Calculations on InSb4F13 (I-4) with r²SCAN (remark: signs depend on the cell's orientation) yield a second harmonic generation (SHG) coefficient d31 of 0.13 pm/V and a second harmonic generation (SHG) coefficient d14 of 0.02 pm/V. Calculations on calcium bismuth oxide (Ca₂Bi₁₀O₁₇) (P1, no. 1) with r²SCAN (remark: signs depend on the cell's orientation) yield a second harmonic generation (SHG) coefficient d13 of -0.59 pm/V, a second harmonic generation (SHG) coefficient d14 of -0.53 pm/V, a second harmonic generation (SHG) coefficient d31 of -0.41 pm/V and a second harmonic generation (SHG) coefficient d23 of 0.33 pm/V. With r²SCAN, we obtain for Ag₂GaBS₄ (I-4, no. 82) (remark: signs depend on the cell's orientation) a second harmonic generation (SHG) coefficient d31 of -17.9 pm/V and a second harmonic generation (SHG) coefficient d14 of 15.5 pm/V. Calculations on BaBi(SeO₃)₂Cl (Cmc2₁, no. 36) with r²SCAN (remark: signs depend on the cell's orientation) yield a second harmonic generation (SHG) coefficient d33 of 6.56 pm/V, a second harmonic generation (SHG) coefficient d32 of -1.87 pm/V and a second harmonic generation (SHG) coefficient d31 of -1.64 pm/V.